First-principles data

formula, system, theory, net unpaired spin on all indium atoms combined [electrons], net unpaired spin on all magnesium atoms combined [electrons], net unpaired spin on all oxygen atoms combined [electrons], net unpaired spin on all zirconium atoms combined [electrons]
c-diindium trioxide, "magnesium–zirconium complex (Mg(In)–Zr(In)), defect charge +1, S = 1/2, In positions (6 × O, d_avg = 2.18 Å) and (6 × O, d_avg = 2.19 Å), ~C1 point symmetry", PBEsol on HSE06 geometries, -0.01, 0.00, 1.02, 0.00